compound	case	method	remark	result
aqueous-phase Si–H bond breaking induced by OH⁻ in the SiH(GeH3)2–H cluster representing SiGe	3 further explicit waters, etchant at 1 mol/L, associative path	ωB97M-V/SMD//B3LYP-D4	this method missed its lab check; in ωB97M-V/SMD it lies below a neighboring minimum, so is no barrier from that side	Gibbs free energy of TS3 (H transfer) relative to the separated reactants at 25 °C 57.8 kJ/mol
the aqueous cleavage of the Si-H bond of Si(AsH2)(SiH3)(OH)-H (a cluster model of silicon with arsenic) by F⁻	3 further explicit waters, etchant at 1 mol/L, associative path	PBE0-D3(BJ)/SMD//B3LYP-D4	this method missed its lab check; in ωB97M-V/SMD it lies below a neighboring minimum, so is no barrier from that side	Gibbs free energy of TS3 (H transfer) relative to the separated reactants at 25 °C 54.3 kJ/mol
the aqueous cleavage of the Si-N bond of SiH(NH2)2-NHSiH3 (a cluster model of hydrogen-rich nitride or polysilazane) by water	3 further explicit waters, in pure water, associative path	LC-ωPBE-D3(BJ)/SMD//B3LYP-D4	this method missed its lab check; in ωB97M-V/SMD it lies below a neighboring minimum, so is no barrier from that side	Gibbs free energy of TS3 (H transfer) relative to the separated reactants at 25 °C 14.8 kJ/mol
Ge-Si bond oxidation by HO2⁻(aq) (Ge(OSiH3)3-SiH3 cluster, model for SiGe under native oxide)	3 further explicit waters, etchant at 1 mol/L, multistep oxidation	PBE0-D3(BJ)/SMD//B3LYP-D4	this method missed its lab check; in ωB97M-V/SMD it lies below a neighboring minimum, so is no barrier from that side	ΔG‡ for Ge-Si bond cleavage via TS3 measured from the separated reactants at 25 °C -4.5 kJ/mol